formula & symmetry & case & functional & remark & result \\
\hline
Ba$_{2}$TlAlO$_{5}$ & Imma, #74 & - & HSE06 & - & calculated minimum direct energy gap 0.540 eV \\
SrYZn & P4/nmm, #129 & - & AM05 & - & calculated E$_{g}$ 0.0 eV \\
ScSiTe$_{3}$ & P$\bar{3}$1m, #162 & - & rev-vdW-DF2 & - & formation energy -0.7 eV atom⁻¹ \\
LaTlSe$_{2}$ & P6$_{3}$/mmc, #194 & - & PBEsol & - & hole eff. mass (directional harmonic avg.) 0.334 m0; arithmetic mean of the Voigt and Reuss shear moduli 18.87 GPa; polycrystalline Young's modulus (Hill) 48.98 GPa; C$_{11}$ 64.54 GPa; C$_{12}$ 28.61 GPa \\
YInCO & R-3m & - & SG4 & - & m$_{e}$* 0.22 m0 \\
PdNiSn4 & P4/mmm & - & MACE-MPA-0 (machine-learned potential) & - & average volume per atom 22 Å^3/atom \\
BaSr$_{2}$Pb$_{3}$S$_{6}$ & C2/m, #12 & - & r2SCAN & - & hole eff. mass (directional harmonic avg.) 0.409 m0 \\
InGaPSb & Pmn21 & on the lattice of InGaAsSb & r²SCAN+rVV10+SOC & - & calculated E$_{g}$ 0.0 eV \\
ordered ZnS$_{0.5}$Se$_{0.5}$ & R3m, #160 & - & r2SCAN & - & unit-cell edge length a 3.907 Å; c lattice constant 19.16 Å; ρ 4.757 g/cc; mean nearest-neighbour distance 2.361 Å; shortest distance between zinc and a neighbouring atom 2.328 Å \\
NbTa2C2 & R-3m & on the lattice of NbV2C2 & LDA & - & DOS within ~0.2 eV of E$_{F}$ 0.295 states/eV per atom \\
TaVMoRu & P4mm, #99 & (100)-plane biaxial strain: +0.5% & HSE06 & - & calculated E$_{g}$ 0.0 eV \\
Mg3ZnCd & Imm2 & - & r2SCAN & - & average volume per atom 21 Å^3/atom \\
Hf$_{2}$GeN & P6$_{3}$/mmc, #194 & (0001)-plane biaxial strain: +2.4% & rev-vdW-DF2 & doubtful & elastic strain energy 9.973 meV atom⁻¹ \\
HfNbMn$_{2}$ & P4/mmm, #123 & - & rev-vdW-DF2 & - & magnetic moment per atom 0.1 Bohr magnetons per atom \\
NiAl$_{2}$ & Pnnm, #58 & using the NiSi$_{2}$ cell parameters & r2SCAN & - & DOS within ~0.4 eV of E$_{F}$ 0.459 states/eV per atom; highest zone-center phonon frequency of the computed cell 472.4 1/cm \\
Rb$_{2}$PdS$_{2}$ & Immm, #71 & using the K$_{2}$PdS$_{2}$ cell parameters & r²SCAN+D3(BJ) & - & min. optical phonon freq. at Γ (imag. as negative) 63.15 1/cm; ε$_{∞}$ (isotropic average) 5.379; n$_{avg}$ (long-wavelength limit, mean over directions) 2.319 \\
Ba2AuN & R3m & - & PBEsol & without LO-TO splitting & maximum zone-center phonon frequency (no LO-TO splitting) 339 1/cm \\
Li$_{3}$Ag$_{3}$Sb$_{2}$O$_{8}$ & R3, #146 & - & PBEsol & doubtful: the cell and its end members may not have kept one structure & mixing energy relative to Ag$_{3}$SbO$_{4}$ and Li$_{3}$SbO$_{4}$ in the P$\bar{4}$3n structure 25.67 meV atom⁻¹ \\
Ta2InAl & I-4m2 & - & r2SCAN & - & ρ 11.57 g/cc; mean nearest-neighbour distance 2.870 Å; unit-cell edge length a 4.059 Å; c lattice constant 8.775 Å; mean Ta-site bond distance (CN = 12) 2.949 Å \\
TiCrIr6 & P4/mmm & - & PBEsol+SOC & - & magnetic moment per atom 0.1 Bohr magnetons per atom \\
ordered Sc$_{0.4}$In$_{0.4}$Al$_{0.2}$N & R$\bar{3}$m, #166 & under 3 GPa & SOGGA & - & average volume per atom 11 Å^3/atom \\
ordered Zn$_{0.2}$Cd$_{0.8}$S$_{0.2}$Se$_{0.8}$ & Imm2, #44 & - & PET-OMat-S (machine-learned potential) & - & B$_{0}$ 48 GPa \\
double half-Heusler Ti$_{2}$Ni$_{2}$InSb & - & - & HISS & - & B$_{0}$ 147 GPa \\
VRuCoSi3 & R3m & - & WC & - & DOS within ~0.2 eV of E$_{F}$ 0.671 states/eV per atom \\